Simulation summary

Pd6Cu2Ga in Fmmm was studied in r²SCAN, where its real permittivity ε′ at 633 nm equals -8.9 and its imaginary part of the dielectric constant at a wavelength of 633 nm equals 16.
Within r²SCAN, ordered YNiGa0.5Al0.5 in Pm is found to have a calculated energy band gap of 0.00 eV.
Within r2SCAN+rVV10, C12H22Co5O14 in P-1 is found to have a mean Bader basin volume V_Bader of Co of 9.2 Å^3, a mean Bader basin volume V_Bader of H of 5.9 Å^3, a mean Bader basin volume V_Bader of C of 7.1 Å^3 and a mean Bader basin volume V_Bader of O of 14.1 Å^3.
YAgIn in Pnma was studied in r²SCAN, where its 4d-projected electron count per Y site in the occupied bands equals 2.0, its barycentre of the filled part of the Y 4d band referenced to the Fermi energy equals -2.01 eV, its 4d-projected electron count per Ag site in the occupied bands equals 9.7, its barycentre of the filled part of the Ag 4d band referenced to the Fermi energy equals -5.17 eV, its 5s-projected electron count per In site in the occupied bands equals 1.2 and its barycentre of the filled part of the In 5s band referenced to the Fermi energy equals -5.90 eV.
La4NiTe in P21/m was studied in r²SCAN, where its intraband plasma frequency equals 1.55 eV, its vF,rms equals 1.96 ×10⁵ m/s, its ρ·λ equals 43.1 ×10⁻¹⁶ Ω m², its ωp,min equals 1.12 eV, its highest plasma frequency ωp in any direction equals 1.95 eV and its ρλ along the most favorable axis equals 28.9 ×10⁻¹⁶ Ω m².
Within r2SCAN+rVV10, LaSe3 in Cmcm is found to have an energy width ΔE of the hyperbolic window of 2.28 eV and an average interband ε₂ between 800 and 2500 nm of 8.9.
Sc5Mg2Pd2Pt in P4/mbm was studied in r²SCAN, where its mean Bader basin volume V_Bader of Sc equals 13.4 Å^3, its mean Bader basin volume V_Bader of Mg equals 16.6 Å^3, its mean Bader basin volume V_Bader of Pd equals 36.5 Å^3 and its mean Bader basin volume V_Bader of Pt equals 35.9 Å^3.
Within r²SCAN, 193Ir Mössbauer spectroscopy of IrAgB in Fdd2 is found to have an isomer shift (IS) at the Ir site relative to Ir metal of 0.01 mm/s.
Within r²SCAN, Sc4Mg3Ga in P4/mmm is found to have a fractional change in magnetic moment per fractional change in volume of 1.96 and a modulus of hydrostatic compression of 56.8 GPa.
BaSr2Mg2In2 in R-3m was studied in r²SCAN, where its reflectance at 450 nm equals 47 %, its reflectance at 550 nm equals 50 %, its reflectance at 633 nm equals 53 % and its reflectance at 650 nm equals 52 %.
Within r²SCAN, CaRuGe in P4/nmm is found to have a ΔHf of -0.60 eV per atom.
Within r²SCAN, BaAg4Zn4 in I4/m is found to have an interband part of Im ε(ω) at a photon energy of 0.5 eV of 84, an interband part of Im ε(ω) at a photon energy of 0.75 eV of 73, an interband part of Im ε(ω) at a photon energy of 1 eV of 41, an interband part of Im ε(ω) at a photon energy of 1.25 eV of 29, an interband part of Im ε(ω) at a photon energy of 1.5 eV of 23 and an interband part of Im ε(ω) at a photon energy of 2 eV of 12.